First-principles data

Q: What does r²SCAN on r²SCAN+rVV10 geometries give for a free-standing (101) slab of tetragonal (P42/nmc) HfO2 with 5 cation layers (indexed with a = 3.6 Å, b = 3.6 Å, c = 5.2 Å, coverage of 3 H2O per 45 Å² on each surface) (remark: the same calculation in r2SCAN+rVV10 missed its lab check; it may have no barrier to the lower form; only metastable)?
A: The surface energy (mean of both faces, relative to the crystal and free H2O at 0 K) is -0.08 J/m² and the energy change from the bare film (per H2O taken up, negative if favorable) is -1.302 eV.

Q: What does r²SCAN on r²SCAN+rVV10 geometries give for a free-standing (110) slab of tetragonal (P42/nmc) ZrO2 with 7 cation layers (hkl relative to a 3.6 Å × 3.6 Å × 5.2 Å cell, unpassivated) (remark: not checked against measurements; it may have no barrier to the lower form; only metastable)?
A: The surface energy (mean of both faces) is 1.82 J/m², the energy relative to the bulk monoclinic (P21/c) phase is 508.2 meV per cation and the magnitude of the difference between its faces' vacuum levels is 0.01 eV.

Task: estimate the r²SCAN on r²SCAN+rVV10 geometries result for a substrate-free (001) film of beta-Ga2O3 (C2/m) made up of 8 cationic layers (hkl relative to a 12.2 Å × 3.0 Å × 5.8 Å cell, unpassivated) (remark: not checked against measurements).
Answer: surface energy (mean of both faces) 1.62 J/m², energy relative to the bulk β (C2/m) phase 235.0 meV per cation and magnitude of the difference between its faces' vacuum levels 0.00 eV

Task: estimate the optB88-vdW//rev-vdW-DF2 result for a WSi2(103) slab (space group I4/mmm) (axes: 3.2 × 3.2 × 7.9 Å) (remark: not checked against measurements).
Answer: surface energy 2.38 J/m²

Q: What does LDA on r²SCAN+rVV10 geometries give for brookite TiO2(111) (Pbca, free-standing slab, 5 cation layers) (hkl relative to a 9.2 Å × 5.4 Å × 5.1 Å cell, unpassivated) (remark: not checked against measurements)?
A: The surface energy (mean of both faces) is 1.12 J/m² and the magnitude of the difference between its faces' vacuum levels is 0.00 eV.

Task: estimate the r²SCAN+rVV10 result for a freestanding AlN thin film with (0001) orientation and 6 cation layers derived from the wurtzite structure (P63mc) ((2×2) cell, NH2⁻(ads) on the (+) face, H⁺(ads) on the (−) face, 3 of each per 33 Å²) (remark: not checked against measurements).
Answer: surface energy (mean of both faces, relative to the crystal and free NH3 at 0 K) 0.66 J/m², energy relative to the bulk wurtzite (P63mc) phase and free NH3 at 0 K 115.0 meV per cation and energy change from the bare film (per pair of charges put on the faces, taking up NH3, negative if favorable) -4.630 eV

Q: What does one-shot HSE06 on r²SCAN+rVV10 orbitals and geometries give for a freestanding (010)-oriented Hf0.5Zr0.5O2 thin film 6 cation layers thick, cut from the ferroelectric orthorhombic Pca2_1 phase (P_s along c, interleaved Hf and Zr atomic layers, double-sided H2O adsorption, 4 per side per 27 Å² cell) (remark: the same calculation in r2SCAN+rVV10 missed its lab check)?
A: The surface energy (mean of both faces, relative to the crystal and free H2O at 0 K) is -0.61 J/m² and the energy change from the bare film (per H2O taken up, negative if favorable) is -1.013 eV.

Q: What does r²SCAN+rVV10//rev-vdW-DF2 give for a ScSi(201) slab (space group Cmcm) (axes: 4.0 × 9.9 × 3.7 Å) (remark: not checked against measurements)?
A: The surface energy is 1.88 J/m².

Q: What does LDA on r²SCAN+rVV10 geometries give for c-CeO2(110) (fluorite, Fm-3m, free-standing slab, 8 cation layers) (2 O adsorbed as peroxide per 42 Å² cell on each surface) (remark: not checked against measurements)?
A: The surface energy (mean of both faces, relative to the crystal and free O2 at 0 K) is 1.24 J/m², the energy relative to the bulk cubic (fluorite, Fm-3m) phase and free O2 at 0 K is 403.5 meV per cation, the energy change from the bare film (per O added as a peroxide, taking up O2, negative if favorable) is -0.129 eV and the magnitude of the difference between its faces' vacuum levels is 0.00 eV.

Task: estimate the rev-vdW-DF2 result for the (10-10) surface of TaSi2 (space group P6422) (outer planes as cut: Ta2/Si/Si2/Ta at depths of 0.0/0.8/1.4/2.1 Å) (remark: not checked against measurements).
Answer: surface energy (at mid-range chemical potentials) 3.37 J/m², surface energy (Si-poor limit) 3.23 J/m² and surface energy (Si-rich limit) 3.51 J/m²

Task: estimate the RPBE on rescaled PBEsol geometries result for the (210) surface of W (space group Im-3m) (unreconstructed, vicinal to (110)) (remark: not checked against measurements).
Answer: surface energy 3.55 J/m²
Experimentally, W (Im-3m) has a mean surface energy of 2.9 J/m² (crystal-vapour).

Task: estimate the one-shot HSE06 on r²SCAN+rVV10 orbitals and geometries result for an unsupported (0001) slab of corundum-type α-Al2O3 (space group R-3c) containing 5 cation layers (hkl relative to a 4.8 Å × 4.8 Å × 13.0 Å cell, unpassivated) (remark: not checked against measurements).
Answer: surface energy (mean of both faces) 1.75 J/m² and energy relative to the bulk α (corundum, R-3c) phase 426.2 meV per cation